{"compound": "the gas-phase dissociative ionization e⁻ + SiH3(NsBu2) → SiH3 + NsBu2⁺ (rearranged) + 2 e⁻", "method": "ωB97M-V//ωB97X-D3(BJ)", "remark": "not checked against measurements", "thermochemical onset at 0 K [eV]": 8.25}
{"compound": "the gas-phase dissociation CF3COOH⁻ → CF3CO + OH⁻", "system": "parent molecule: trifluoroacetic acid", "method": "ωB97M-V//ωB97X-D3(BJ)", "remark": "not checked against measurements; the ion is at best metastable", "energy change on dissociation at 0 K [eV]": 2.93}
{"compound": "La3ZrSb5", "space_group": "P6_3/mcm, #193", "system": "geometry optimized at the r²SCAN level", "method": "r²SCAN", "remark": "without dispersion, so weakly bound layers or chains may lie too far apart", "specific Sharvin conductance, (0001) plane [×10¹⁵ S/m²]": 0.295, "specific Sharvin conductance, (10-10) plane [×10¹⁵ S/m²]": 0.132, "specific Sharvin conductance, (11-20) plane [×10¹⁵ S/m²]": 0.134, "specific Sharvin conductance, (10-11) plane [×10¹⁵ S/m²]": 0.263}
{"compound": "interstitial O in amorphous InGaZnO4", "system": "at a site where it rests at charge 0 as a peroxide ion, with O bonded to In at 2.22 Å, and O bonded to Ga at 1.92 Å, Ga at 2.08 Å, In at 2.39 Å", "method": "DD-PBE0", "remark": "a learned potential made the glass; not checked against measurements, and a related check on crystals missed; a single hole may be bound too weakly; one site in one model; includes a lasting rearrangement of the glass", "trap depth Ec − Et (0/-) [eV]": 1.49, "trap depth Ec − Et (-/2-) [eV]": 1.74, "trap level Et − Ev (0/-) [eV]": 2.11, "trap level Et − Ev (-/2-) [eV]": 1.86}
{"compound": "NiSi2", "space_group": "Fm-3m", "method": "HSE06", "remark": "not checked against measurements", "specific Sharvin conductance, (001) plane [×10¹⁵ S/m²]": 0.500, "specific Sharvin conductance, (110) plane [×10¹⁵ S/m²]": 0.535, "specific Sharvin conductance, (111) plane [×10¹⁵ S/m²]": 0.570, "direction-averaged specific Sharvin conductance [×10¹⁵ S/m²]": 0.540}
{"compound": "2H-MoSe2 (P63/mmc) with Br on 6.25% of the Se sites (2.0×10²¹ cm⁻³)", "system": "bulk layered crystal, periodic array of neutral dopants, at the undoped r2SCAN+rVV10 lattice", "method": "r2SCAN+rVV10", "remark": "not checked against measurements; rough, as the carriers share unlike valleys", "mean linear strain ε_lin if the fixed-cell constraint were released [%]": 0.068, "relative c-axis expansion expected on cell optimization [%]": -0.035, "stress-free strain perpendicular to c [%]": 0.120, "solute lattice expansion coefficient (linear strain per solute number density) [Å^3]": 0.34, "calculated Eg(strained) − Eg(unstrained) for the dopant-induced lattice strain alone [eV]": -0.004}
{"compound": "gas-phase reaction WF4Cl2 → WF3Cl2 + F", "method": "a collision-limit estimate on ωB97M(2)//PBE0-D3(BJ)", "remark": "not checked against measurements", "upper bound on log10(k∞/s⁻¹) at 200 °C": -28.0, "upper bound on log10(k∞/s⁻¹) at 300 °C": -19.9, "upper bound on log10(k∞/s⁻¹) at 400 °C": -14.2}
{"compound": "gas-phase dissociation GaEtCl2⁻ → GaEtCl⁻ + Cl", "method": "ωB97M-V//ωB97X-D3(BJ)", "remark": "not checked against measurements", "energy change on dissociation at 0 K [eV]": 3.62}